Calculated properties

transition-state theory on rev-vdW-DF2 with r²SCAN+rVV10's prefactor predicts that a single Hf adatom on bare TiN(100) (remark: the same calculation in r2SCAN+rVV10 missed its lab check on barriers; the program warned about an electronic state; only a scale, as the barrier is under 3 kT) has a single-path hopping rate in the most favorable direction at 400 °C of 7.9e+10 s⁻¹. transition-state theory on PBEsol predicts that a single Ru adatom on Ru(0001) with a 3:1 Ru:Ge mixed surface layer (remark: not checked against measurements; the added element's arrangement is assumed) has a single-path hopping rate in the most favorable direction at 25 °C of 900 s⁻¹, a single-path hopping rate in the most favorable direction at 100 °C of 79000 s⁻¹, a single-path hopping rate in the most favorable direction at 250 °C of 1.3e+07 s⁻¹ and a single-path hopping rate in the most favorable direction at 400 °C of 2.2e+08 s⁻¹. transition-state theory on r²SCAN+rVV10 gives a single Ru adatom on W(110) with Mg in a quarter of its top layer (remark: not checked against measurements; the added element's arrangement is assumed) a single-path hopping rate in the most favorable direction at 25 °C of 1.3e-23 s⁻¹, a single-path hopping rate in the most favorable direction at 100 °C of 1.7e-16 s⁻¹, a single-path hopping rate in the most favorable direction at 250 °C of 2.3e-08 s⁻¹ and a single-path hopping rate in the most favorable direction at 400 °C of 0.00073 s⁻¹. transition-state theory on r²SCAN+rVV10 predicts that a single Ru adatom on the bare W termination of WC(0001) (remark: this method missed its lab check on barriers) has a single-path hopping rate in the most favorable direction at 25 °C of 680 s⁻¹, a single-path hopping rate in the most favorable direction at 100 °C of 63000 s⁻¹, a single-path hopping rate in the most favorable direction at 250 °C of 1.1e+07 s⁻¹ and a single-path hopping rate in the most favorable direction at 400 °C of 1.9e+08 s⁻¹. transition-state theory on RPBE with r²SCAN+rVV10's prefactor predicts that a single adatom of Ru on Cu(111) with one quarter of its top-layer sites taken by Al (remark: not checked against measurements; functionals disagree on its spin; the added element's arrangement is assumed) has a single-path hopping rate in the most favorable direction at 25 °C of 4.1e+07 s⁻¹, a single-path hopping rate in the most favorable direction at 100 °C of 3.6e+08 s⁻¹, a single-path hopping rate in the most favorable direction at 250 °C of 4.3e+09 s⁻¹ and a single-path hopping rate in the most favorable direction at 400 °C of 1.7e+10 s⁻¹. transition-state theory on r²SCAN+rVV10 with PBEsol's prefactor gives a single adsorbed ruthenium atom on (111)-oriented rhodium strained 1.5% in biaxial tension (remark: not checked against measurements; functionals disagree on its spin; the slab's magnetism may be an artefact) a single-path hopping rate in the most favorable direction at 25 °C of 6e+09 s⁻¹, a single-path hopping rate in the most favorable direction at 100 °C of 2.2e+10 s⁻¹ and a single-path hopping rate in the most favorable direction at 250 °C of 1e+11 s⁻¹. transition-state theory on rev-vdW-DF2 gives isolated Ni_ad on θ-TaN(0001) (clean, Ta termination) (remark: the same calculation in r2SCAN+rVV10 missed its lab check on barriers) a single-path hopping rate in the most favorable direction at 25 °C of 3.1e+06 s⁻¹, a single-path hopping rate in the most favorable direction at 100 °C of 4.9e+07 s⁻¹, a single-path hopping rate in the most favorable direction at 250 °C of 1.2e+09 s⁻¹ and a single-path hopping rate in the most favorable direction at 400 °C of 6.6e+09 s⁻¹. transition-state theory on r²SCAN+rVV10 predicts that a Ti adatom on Al(111) (remark: this method missed its lab check on barriers) has a single-path hopping rate in the most favorable direction at 25 °C of 1.4e+10 s⁻¹, a single-path hopping rate in the most favorable direction at 100 °C of 4e+10 s⁻¹ and a single-path hopping rate in the most favorable direction at 250 °C of 1.4e+11 s⁻¹. transition-state theory on PBEsol with r²SCAN+rVV10's prefactor gives an Ag adatom on Mo(110) (remark: the same calculation in r2SCAN+rVV10 missed its lab check on barriers) a single-path hopping rate in the most favorable direction at 25 °C of 3.9e+08 s⁻¹, a single-path hopping rate in the most favorable direction at 100 °C of 1.7e+09 s⁻¹, a single-path hopping rate in the most favorable direction at 250 °C of 9.4e+09 s⁻¹ and a single-path hopping rate in the most favorable direction at 400 °C of 2.4e+10 s⁻¹. transition-state theory on PBEsol predicts that a single Pt atom adsorbed on Pt(110) (remark: the same calculation in r2SCAN+rVV10 missed its lab check on barriers) has a single-path hopping rate in the most favorable direction at 25 °C of 7.5e-07 s⁻¹, a single-path hopping rate in the most favorable direction at 100 °C of 0.0039 s⁻¹, a single-path hopping rate in the most favorable direction at 250 °C of 65 s⁻¹ and a single-path hopping rate in the most favorable direction at 400 °C of 14000 s⁻¹. transition-state theory on r²SCAN+rVV10 with RPBE's prefactor predicts that a single adsorbed molybdenum atom on (0001)-oriented cobalt strained 3% in biaxial tension (remark: not checked against measurements; functionals disagree on its spin) has a single-path hopping rate in the most favorable direction at 25 °C of 7.6e+07 s⁻¹, a single-path hopping rate in the most favorable direction at 100 °C of 6.6e+08 s⁻¹, a single-path hopping rate in the most favorable direction at 250 °C of 7.6e+09 s⁻¹ and a single-path hopping rate in the most favorable direction at 400 °C of 3e+10 s⁻¹. transition-state theory on RPBE gives a Hf adatom on Ni(111) (remark: the same calculation in r2SCAN+rVV10 missed its lab check on barriers; only a scale, as the barrier is under 3 kT) a single-path hopping rate in the most favorable direction at 250 °C of 1.6e+11 s⁻¹ and a single-path hopping rate in the most favorable direction at 400 °C of 2.7e+11 s⁻¹. transition-state theory on PBEsol with r²SCAN+rVV10's prefactor gives a single Ir adatom on Ir(111) under 3% biaxial tensile strain (remark: not checked against measurements) a single-path hopping rate in the most favorable direction at 25 °C of 0.44 s⁻¹, a single-path hopping rate in the most favorable direction at 100 °C of 170 s⁻¹, a single-path hopping rate in the most favorable direction at 250 °C of 150000 s⁻¹ and a single-path hopping rate in the most favorable direction at 400 °C of 6.6e+06 s⁻¹. transition-state theory on r²SCAN+rVV10 gives Mo/Ta(110) (single adatom, 1.5% biaxial compression) (remark: not checked against measurements) a single-path hopping rate in the most favorable direction at 25 °C of 600 s⁻¹, a single-path hopping rate in the most favorable direction at 100 °C of 53000 s⁻¹, a single-path hopping rate in the most favorable direction at 250 °C of 8.7e+06 s⁻¹ and a single-path hopping rate in the most favorable direction at 400 °C of 1.5e+08 s⁻¹. transition-state theory on HSE06//r²SCAN+rVV10 with r²SCAN+rVV10's prefactor gives a single Ir adatom on bare AlN(10-10) (remark: the same calculation in r2SCAN+rVV10 missed its lab check on barriers; assumes that the spin changes freely along the path) a single-path hopping rate in the most favorable direction at 25 °C of 1.4e+08 s⁻¹, a single-path hopping rate in the most favorable direction at 100 °C of 9.9e+08 s⁻¹, a single-path hopping rate in the most favorable direction at 250 °C of 9.5e+09 s⁻¹ and a single-path hopping rate in the most favorable direction at 400 °C of 3.3e+10 s⁻¹. transition-state theory on rev-vdW-DF2 gives a single Sb adatom on monolayer MoS2 (remark: the same calculation in r2SCAN+rVV10 missed its lab check on barriers; the search for paths was incomplete; a saddle lies slightly off the traced path; assumes that the spin changes freely along the path; the prefactor is assumed, and may be tenfold off) a single-path hopping rate in the most favorable direction at 25 °C of 6.6e+09 s⁻¹, a single-path hopping rate in the most favorable direction at 100 °C of 3.3e+10 s⁻¹, a single-path hopping rate in the most favorable direction at 250 °C of 2.2e+11 s⁻¹ and a single-path hopping rate in the most favorable direction at 400 °C of 6.7e+11 s⁻¹. transition-state theory on RPBE with r²SCAN+rVV10's prefactor predicts that a Ru adatom on Nb(100) (remark: the same calculation in r2SCAN+rVV10 missed its lab check on barriers) has a single-path hopping rate in the most favorable direction at 25 °C of 2.9e-13 s⁻¹, a single-path hopping rate in the most favorable direction at 100 °C of 3.2e-08 s⁻¹, a single-path hopping rate in the most favorable direction at 250 °C of 0.018 s⁻¹ and a single-path hopping rate in the most favorable direction at 400 °C of 28 s⁻¹. transition-state theory on RPBE with PBEsol's prefactor predicts that a single Si adatom on Ti(0001) (remark: the same calculation in r2SCAN+rVV10 missed its lab check on barriers; only a scale, as the barrier is under 3 kT) has a single-path hopping rate in the most favorable direction at 250 °C of 5.8e+11 s⁻¹ and a single-path hopping rate in the most favorable direction at 400 °C of 9.8e+11 s⁻¹. transition-state theory on PBEsol with r²SCAN+rVV10's prefactor predicts that a Fe adatom on Ag(111) (remark: the same calculation in r2SCAN+rVV10 missed its lab check on barriers; only a scale, as the barrier is under 3 kT) has a single-path hopping rate in the most favorable direction at 100 °C of 1.7e+11 s⁻¹, a single-path hopping rate in the most favorable direction at 250 °C of 3.5e+11 s⁻¹ and a single-path hopping rate in the most favorable direction at 400 °C of 5.2e+11 s⁻¹.